First-principles data

| crystal | space group | system | method | remark | result |
|---|---|---|---|---|---|
| monoclinic RbKCaSnO$_{4}$ | P2/m | -3% biaxial strain parallel to (001) | DFT (PBEsol) | - | static ε$_{r}$ 10.5 |
| hexagonal TaVB$_{4}$ | P6/mmm | - | DFT (r2SCAN) | - | DOS near E$_{F}$ (about ±0.2 eV) 0.372 states/eV per atom; Hill-averaged shear modulus G$_{H}$ 232.2 GPa; VRH Young's modulus 555.0 GPa; elastic stiffness c11 667.9 GPa; elastic stiffness c12 133.2 GPa; elastic stiffness c13 167.4 GPa |
| PtAu5 | C2/m | at 12 GPa | DFT (PBEsol) | - | atomic volume 15.8 A^3/atom |
| tetragonal ordered GaP$_{0.8}$Sb$_{0.2}$ | I$\bar{4}$m2 | lattice parameters set to In$_{5}$P$_{4}$Sb values | LC-ωPBE | - | calculated band gap E$_{g}$ 4.73 eV |
| rhombohedral ScPdCu$_{3}$Ni | R3m | - | PET-OMat-S (machine-learned potential) | - | atomic volume 13.5 A^3/atom |
| rhombohedral In$_{3}$GaTe$_{2}$Se$_{2}$ | R3m | +2.25% shear, axes [1$\bar{1}$00] and [11$\bar{2}$0] | HSE06+D3(BJ) | - | calculated smallest direct gap 0.523 eV; elastic strain energy 1.157 meV per atom; shear stress τ 0.560 GPa |
| cubic perovskite BaMoO3 | Pm-3m | +3.6% biaxial strain in the (001) plane, other dimensions held | DFT (r2SCAN) | - | calculated band gap E$_{g}$ 0.00 eV |
| TaCo2Sb2 | P-3m1 | - | hybrid DFT (HSE06) | - | lowest optical phonon frequency at Γ (imaginary shown as negative) 102.1 cm-1 |
| orthorhombic ordered Ta$_{3}$Te$_{1.5}$S$_{0.5}$ | Amm2 | - | rVV10 | - | K$_{0}$ 63 GPa |
| zinc blende CoN | - | - | DFT (LDA) | - | DOS near E$_{F}$ (about ±0.2 eV) 0.691 states/eV per atom; average band velocity magnitude at E$_{F}$ 5.121 10⁵ m/s |
| InTaTe4 | P2/c | - | DFT (r2SCAN) | - | average distance from the Te site to the atoms in its nearest-neighbour shell 2.827 Å |
| orthorhombic ordered PbGe$_{0.25}$Sn$_{0.75}$ | Amm2 | -0.8% biaxial strain parallel to (010) | DFT (r2SCAN) | - | longest Pb–X distance (X = first-shell neighbor) 2.990 Å; ε$_{⊥}$ (normal to the (010) plane) 0.594 % |
| CsCl-type AuMg | - | +2.25% biaxial strain in (001), no Poisson relaxation | DFT (r2SCAN) | without LO-TO splitting | highest optical phonon frequency at Γ 178 cm-1 |
| monoclinic MgPbSn$_{2}$Te$_{4}$ | P2/m | - | hybrid DFT (HSE06) | doubtful: the gap is so narrow that the bands may be crossed or inverted | calculated smallest direct gap 0.541 eV |
| triclinic ordered CaAs$_{0.5}$P$_{3.5}$ | P1 | - | PET-OMAD-S (machine-learned potential) | - | Hill-averaged shear modulus G$_{H}$ 21.75 GPa; VRH Young's modulus 56.71 GPa; isotropic Poisson ratio (VRH) 0.303; polycrystalline longitudinal elastic wave velocity v$_{l}$ 5.348 km/s; transverse sound velocity v$_{t}$ of the polycrystalline aggregate 2.842 km/s; Debye temperature Θ$_{D}$ from the average sound velocity 332.8 K |
| tetragonal FeGe$_{2}$ | P4$_{2}$/mnm | - | DFT (PBEsol) | - | elastic stiffness c44 73.57 GPa; isotropic Poisson ratio (VRH) 0.289 |
| cubic Y$_{2}$AgSn | Fm$\bar{3}$m | - | DFT (PBEsol) | - | ΔH$_{f}$ -0.58 eV/atom |
| cubic BeS | F$\bar{4}$3m | lattice parameters set to BeSe values | DFT (r2SCAN) | - | average distance from each atom to its closest neighbor 2.235 Å; avg. NN distance at the S site (4 neighbors) 2.235 Å |
| tetragonal Ca$_{2}$Ir$_{2}$AlSi | P4mm | - | DFT (r2SCAN) | - | intrinsic resistivity at 300 K 27.9 uOhm cm |
| tetragonal Rb$_{2}$NbSeCl$_{5}$ | I4mm | - | HSEsol | - | calculated smallest direct gap 2.531 eV |
| monoclinic ordered BaIn$_{0.5}$Ga$_{1.5}$ | Cm | - | PET-OMat-S (machine-learned potential) | - | lowest optical phonon frequency at Γ (imaginary shown as negative) 62.13 cm-1 |
| rhombohedral ordered ZnSe$_{0.2}$Te$_{0.8}$ | R3m | - | PET-OMat-S (machine-learned potential) | - | ΔH$_{f}$ -0.51 eV/atom |
| K3SbTe4 | I-43m | - | DFT (LDA) | - | ΔH$_{f}$ -0.64 eV/atom |
| Y2H2SOSe2 | Pm | - | DFT (PBEsol) | - | atomic volume 18.1 A^3/atom |